Computed values

Calculations on 2H-Ge (-2% uniaxial strain along [1-100]) with DFT (LDA) yield an E_strained − E_unstrained of 3.734 meV atom⁻¹ and a σ_uniaxial (tensile > 0) of -2.591 GPa.